DFT results

clean NiAl(110) surface, surface Ni atom (bonded to 6 Al and 4 Ni, and to C of the adsorbate; 0.1 Å below the adsorbate-free surface's top heavy atom) beside intact adsorbed HCOOH, coverage 1.08 per nm²
functional: r2SCAN on r2SCAN+rVV10 geometries
Bader charge of Ni (ground state): -1.33 e
Bader charge of Ni (with the core hole, counting its charge): -0.69 e

single Ni atom on freestanding graphene containing a C monovacancy at 6% biaxial tension, where it lands
functional: r2SCAN+rVV10
Bader charge of Ni: 0.63 e
Hirshfeld moment of Ni: 0.00 μB
net spin moment: 0 μB
shortest Ni-C distance: 1.83 Å